Simulation summary

RuWN (P4/nmm, tetragonal); DFT (PBEsol); density of electronic states g(E) within roughly 0.2 eV on either side of the Fermi level: 0.690 states/eV per atom
Ni2CdSiO6 (P-3m1, trigonal); DFT (PBE); density of electronic states g(E) within roughly 0.2 eV on either side of the Fermi level: 0.453 states/eV per atom
tungsten carbide (P63mc, hexagonal), in the unit cell of WN; SCAN (remark: doubtful); density of electronic states g(E) within roughly 0.2 eV on either side of the Fermi level: 0.201 states/eV per atom; avg. Fermi velocity vF: 4.065 10⁵ m/s
WTa2Si6 (C222, orthorhombic); DFT (PBEsol); density of electronic states g(E) within roughly 0.2 eV on either side of the Fermi level: 0.288 states/eV per atom
Si3CGe2 (P3m1, trigonal), +3% (0001) biaxial strain; DFT (PBEsol); density of electronic states g(E) within roughly 0.2 eV on either side of the Fermi level: 0.106 states/eV per atom
GeZnO2 (P4/nmm, tetragonal); rev-vdW-DF2; density of electronic states g(E) within roughly 0.2 eV on either side of the Fermi level: 0.144 states/eV per atom
HfSi3C2Ge2 (P3m1, trigonal), at 4 gigapascals; DFT (LDA); density of electronic states g(E) within roughly 0.2 eV on either side of the Fermi level: 0.268 states/eV per atom
MnCr3Si4 (R3, rhombohedral), -0.8% (0001) biaxial strain; DFT (PBE); density of electronic states g(E) within roughly 0.2 eV on either side of the Fermi level: 0.916 states/eV per atom; near-EF spin polarization: 10.46 %
WTi (Cmmm, orthorhombic), uniaxially strained by -1.5% along [010]; DFT (PBEsol); density of electronic states g(E) within roughly 0.2 eV on either side of the Fermi level: 1.369 states/eV per atom; avg. Fermi velocity vF: 4.108 10⁵ m/s; strain energy: 2.666 meV atom⁻¹; applied uniaxial stress (σ > 0 for tension): -3.527 GPa
Cu2CaSi2 (I4/mmm, tetragonal), at 6 gigapascals; DFT (PBEsol); density of electronic states g(E) within roughly 0.2 eV on either side of the Fermi level: 0.295 states/eV per atom
In2TeSe (P4/mmm, tetragonal), at 1.5 gigapascals; DFT (r2SCAN) (remark: doubtful: the k-mesh, or the interpolation on it, may be too coarse); density of electronic states g(E) within roughly 0.2 eV on either side of the Fermi level: 0.456 states/eV per atom; avg. Fermi velocity vF: 7.066 10⁵ m/s
HgNi (Pm-3m, cubic); LAK; density of electronic states g(E) within roughly 0.2 eV on either side of the Fermi level: 0.653 states/eV per atom; avg. Fermi velocity vF: 5.207 10⁵ m/s
EuGeN2 (P3m1, trigonal), uniaxially strained by +1.2% along [1-100]; DFT (PBEsol) (remark: doubtful); density of electronic states g(E) within roughly 0.2 eV on either side of the Fermi level: 0.862 states/eV per atom; near-EF spin polarization: 87.33 %
WS3 (Imma), +2% biaxial strain in the (010) plane, other dimensions held; DFT (PBEsol); density of electronic states g(E) within roughly 0.2 eV on either side of the Fermi level: 0.571 states/eV per atom; strain energy: 9.262 meV atom⁻¹; half-trace of the in-plane stress tensor (compression negative): 4.062 GPa
Au3Ni5 (I4/mmm, tetragonal), -3% (110) biaxial strain; DFT (LDA); density of electronic states g(E) within roughly 0.2 eV on either side of the Fermi level: 1.548 states/eV per atom; near-EF spin polarization: -65.33 %; maximum atom-resolved spin moment: 0.527 μB
CoMnLi2As2 (P-4m2, tetragonal), (001)-plane biaxial strain: +2.4%, cell clamped out of plane; DFT (PBE) (remark: doubtful); density of electronic states g(E) within roughly 0.2 eV on either side of the Fermi level: 0.550 states/eV per atom; near-EF spin polarization: 9.16 %; maximum atom-resolved spin moment: 2.589 μB; strain energy: 7.060 meV atom⁻¹; half-trace of the in-plane stress tensor (compression negative): 3.063 GPa
SnSi4C2Ge3 (Cm, monoclinic), +1% (001) biaxial strain; GFN1-xTB (tight binding); density of electronic states g(E) within roughly 0.2 eV on either side of the Fermi level: 0.044 states/eV per atom; strain energy: 1.869 meV atom⁻¹; half-trace of the in-plane stress tensor (compression negative): 1.674 GPa
Ti2Zr2CN3 (R-3m, rhombohedral); DFT (PBEsol); density of electronic states g(E) within roughly 0.2 eV on either side of the Fermi level: 0.328 states/eV per atom
MoCrN2 (P-3m1, trigonal), +1.2% (0001) biaxial strain; WC (remark: doubtful); density of electronic states g(E) within roughly 0.2 eV on either side of the Fermi level: 0.702 states/eV per atom; avg. Fermi velocity vF: 4.205 10⁵ m/s
Nb2TaPbO6 (Amm2, orthorhombic); DFT (LDA); density of electronic states g(E) within roughly 0.2 eV on either side of the Fermi level: 0.273 states/eV per atom
WPbS2Se2 (P2/m, monoclinic), in the unit cell of SnWS2Se2; rev-vdW-DF2; density of electronic states g(E) within roughly 0.2 eV on either side of the Fermi level: 0.357 states/eV per atom
NbTaC2 (P-6m2, hexagonal); optB88-vdW; density of electronic states g(E) within roughly 0.2 eV on either side of the Fermi level: 0.845 states/eV per atom; avg. Fermi velocity vF: 3.445 10⁵ m/s
NiPd5Ge3 (Amm2, orthorhombic); DFT (r2SCAN); density of electronic states g(E) within roughly 0.2 eV on either side of the Fermi level: 0.233 states/eV per atom
VWSeTe3 (P3m1, trigonal), +1.2% (0001) biaxial strain; optB88-vdW (remark: doubtful); density of electronic states g(E) within roughly 0.2 eV on either side of the Fermi level: 0.155 states/eV per atom; near-EF spin polarization: -39.08 %